According to r²SCAN, the (11$\bar{2}$1) trigonal Bi$_3$O$_3$S surface in P$\bar{3}$1m, no. 162 (remark: perhaps lowered by a distortion) has a surface energy of 0.23 J/m2.
At the r²SCAN level, the (511) surface of Pd3Zn2 in Cmmm shows a surface energy of 1.37 J/m2.